crystal & symmetry & method & remark & mixing enthalpy with respect to I4/mmm VAl₃ and I4/mmm VFe₃ [meV/atom] \\
\hline
V₂AlFe₅ & C222 & MACE-MPA-0 (machine-learned potential) & doubtful: the cell and its end members may not have kept one structure & -35.38 \\